At the r2SCAN+D3(BJ) level, Y3Ge2 in R-3m shows a mean density of states in a window of roughly ±0.2 eV centred on E_F of 1.010 states/eV per atom.

At the r2SCAN+SOC level, BaPtZnIn in R3m (uniaxial strain ∥ [0001]: +0.75%) shows a mean density of states in a window of roughly ±0.2 eV centred on E_F of 0.421 states/eV per atom, a Fermi-surface average of v_F of 5.162 10⁵ m/s, a strain energy E_s of 0.235 meV per atom and a uniaxial stress σ (positive in tension) of 0.437 GPa.

According to r2SCAN, Ti3WRu4 in Pmmm has a mean density of states in a window of roughly ±0.2 eV centred on E_F of 0.798 states/eV per atom.

At the HSE06 level, GaB2 in P6/mmm (fixed AlB2 cell) shows a mean density of states in a window of roughly ±0.2 eV centred on E_F of 0.112 states/eV per atom.

At the PBEsol level, Nb2VRh in P4/mmm ((001) biaxial strain, ε = +1.5%) shows a mean density of states in a window of roughly ±0.2 eV centred on E_F of 0.892 states/eV per atom, a Fermi-surface average of v_F of 2.982 10⁵ m/s, a strain energy E_s of 6.721 meV per atom and a mean biaxial stress (tension positive) of 4.534 GPa.

According to r2SCAN, Pd2CuIn in I4/mmm has a mean density of states in a window of roughly ±0.2 eV centred on E_F of 0.237 states/eV per atom, a Fermi-surface average of v_F of 10.69 10⁵ m/s, a ħω_p (directional average) of 7.046 eV, an intraband plasma energy for polarisation parallel to the basal plane of 6.154 eV, an intraband plasma frequency ω_p (E ∥ c) of 8.556 eV and a (ρλ)_avg over directions of 11.11 10⁻¹⁶ Ω m².

At the vdW-DF3-opt1 level, Ir in I4/mmm shows a mean density of states in a window of roughly ±0.2 eV centred on E_F of 1.192 states/eV per atom and a Fermi-surface average of v_F of 6.617 10⁵ m/s.

At the r2SCAN+rVV10 level, Ti3Ir2Ga3 in P-62m shows a mean density of states in a window of roughly ±0.2 eV centred on E_F of 0.316 states/eV per atom.

At the HSE06 level, NbMo2C2 in R-3m shows a mean density of states in a window of roughly ±0.2 eV centred on E_F of 0.391 states/eV per atom, a Voigt–Reuss–Hill shear modulus of 121.2 GPa, a Young's modulus (Voigt–Reuss–Hill average) of 321.2 GPa, a C11 of 561.7 GPa, a C12 of 176.7 GPa and a C13 of 197.1 GPa.

According to SCAN, NiCuAl2 in P4/mmm (fixed NiPtAl2 cell) has a mean density of states in a window of roughly ±0.2 eV centred on E_F of 0.239 states/eV per atom, a Fermi-surface average of v_F of 9.460 10⁵ m/s and a maximum site-projected spin moment of 0.000 μ_B.

At the PBEsol level, HfMoGe4 in C2/m (fixed NbMoGe4 cell) shows a mean density of states in a window of roughly ±0.2 eV centred on E_F of 0.298 states/eV per atom.

According to HSE06, CoIn2Cu in P4/mmm (remark: not the ground state; doubtful: it relaxed to a cell whose proportions differ from the given one's by over 8%) has a mean density of states in a window of roughly ±0.2 eV centred on E_F of 0.336 states/eV per atom, a spin polarization P close to the Fermi level of -24.69 % and a maximum site-projected spin moment of 1.975 μ_B.

According to PBEsol, TiAuZn in P-3m1 (on the lattice of TiRhZn) has a mean density of states in a window of roughly ±0.2 eV centred on E_F of 0.519 states/eV per atom, a ħω_p (directional average) of 4.191 eV, an intraband plasma energy for polarisation parallel to the basal plane of 3.203 eV, an intraband plasma frequency ω_p (E ∥ c) of 5.672 eV, a (ρλ)_avg over directions of 12.99 10⁻¹⁶ Ω m² and a resistivity–mean free path product in the basal plane of 19.60 10⁻¹⁶ Ω m².

According to PBEsol, ordered ScAs0.25Sb0.75 in Cmmm has a mean density of states in a window of roughly ±0.2 eV centred on E_F of 0.185 states/eV per atom, a Voigt–Reuss–Hill shear modulus of 41.58 GPa, a Young's modulus (Voigt–Reuss–Hill average) of 105.7 GPa, a Voigt-Reuss-Hill Poisson ratio ν_VRH of 0.271, a polycrystalline longitudinal sound velocity of 4.886 km/s and a v_t (polycrystal) of 2.740 km/s.

At the LDA level, Ca2Cu in I4/mmm (remark: doubtful) shows a mean density of states in a window of roughly ±0.2 eV centred on E_F of 0.840 states/eV per atom.

At the AM05 level, C49 HfSi2 in Cmcm shows a mean density of states in a window of roughly ±0.2 eV centred on E_F of 0.230 states/eV per atom.

At the MS2 level, Ti6PdAg in Pm-3 shows a mean density of states in a window of roughly ±0.2 eV centred on E_F of 1.220 states/eV per atom.

According to r2SCAN, Hf2C in P-3m1 (fixed Ta2C cell) has a mean density of states in a window of roughly ±0.2 eV centred on E_F of 0.486 states/eV per atom and a Fermi-surface average of v_F of 3.890 10⁵ m/s.

At the LDA level, V2In in I4/mmm ((001) biaxial strain, ε = -3%) shows a mean density of states in a window of roughly ±0.2 eV centred on E_F of 0.655 states/eV per atom, a Fermi-surface average of v_F of 3.728 10⁵ m/s, a strain energy E_s of 27.18 meV per atom and a mean biaxial stress (tension positive) of -9.774 GPa.

At the PBEsol level, TaRhNi4 in F-43m (+1.5% (001) biaxial strain, out-of-plane dimension fixed) shows a mean density of states in a window of roughly ±0.2 eV centred on E_F of 1.171 states/eV per atom and a mean biaxial stress (tension positive) of 8.323 GPa.

According to LDA, HfScSi in Ima2 has a mean density of states in a window of roughly ±0.2 eV centred on E_F of 1.168 states/eV per atom.

At the r2SCAN level, TaW2ReP4 in P-6m2 shows a mean density of states in a window of roughly ±0.2 eV centred on E_F of 0.443 states/eV per atom.

At the r2SCAN-L level, Zr3Ag in Pm-3n shows a mean density of states in a window of roughly ±0.2 eV centred on E_F of 1.316 states/eV per atom.

At the LDA level, Ca2Co2BSi in Immm ((100) biaxial strain, ε = -2%) shows a mean density of states in a window of roughly ±0.2 eV centred on E_F of 0.466 states/eV per atom and a mean biaxial stress (tension positive) of -3.211 GPa.

According to HISS, TiNiP in P-6m2 has a mean density of states in a window of roughly ±0.2 eV centred on E_F of 0.497 states/eV per atom and a Fermi-surface average of v_F of 3.857 10⁵ m/s.

At the PBEsol level, TaPd5 in Cmmm (+2.4% (010) biaxial strain, out-of-plane dimension fixed) shows a mean density of states in a window of roughly ±0.2 eV centred on E_F of 0.538 states/eV per atom, a strain energy E_s of 23.29 meV per atom and a mean biaxial stress (tension positive) of 9.835 GPa.

According to HSE06, Ca2YS3 in P-3m1 has a mean density of states in a window of roughly ±0.2 eV centred on E_F of 0.202 states/eV per atom.

At the LDA level, Zr2CoSi2 in C2/m (+1.6% uniaxial strain along [010]) shows a mean density of states in a window of roughly ±0.2 eV centred on E_F of 0.722 states/eV per atom.

At the OFR2 level, Mo2PtAu in Cmmm shows a mean density of states in a window of roughly ±0.2 eV centred on E_F of 0.882 states/eV per atom and a Fermi-surface average of v_F of 3.775 10⁵ m/s.

According to mBEEF, Nb5VMo2 in C2 has a mean density of states in a window of roughly ±0.2 eV centred on E_F of 0.975 states/eV per atom.

At the HSE06 level, MgLi2SbS4 in I-42m shows a mean density of states in a window of roughly ±0.2 eV centred on E_F of 0.376 states/eV per atom.

At the LDA level, LaNi4Cu in F-43m shows a mean density of states in a window of roughly ±0.2 eV centred on E_F of 1.019 states/eV per atom.